Computed values

rev-vdW-DF2 predicts that BaVS3 [Pm-3m] (under 6 GPa pressure) (remark: doubtful) has a net moment of 0.05 μB/atom.
rigid-ion Morse (force field) predicts that Mg7NiO8 [P4/mmm] has a lowest optical phonon at the zone centre (negative if imaginary) of 160.7 cm⁻¹.
DFT-HSE06 gives Y2SO6 [I-42m] a calculated band gap of 7.08 eV.
LDA+U gives HfVO4 [P-421m] a largest spin moment on one atom of 1.002 μB.
MS-PBEl predicts that NbCo [R-3m] (remark: doubtful: it includes the strain energy of another functional's geometry) has an energy of formation of 0.20 eV/atom.
DFT-HSE06 gives NaClF6 [R-3] an energy of formation of -0.99 eV/atom.
DFT-PBEsol predicts that KRb3I4 [Cmmm] (remark: without LO-TO splitting) has a top optical phonon of 102 cm-1.
MACE-MPA-0 (machine-learned potential) gives MnNi6Cu [P4/mmm] (remark: without LO-TO splitting) a top optical phonon of 259 cm-1.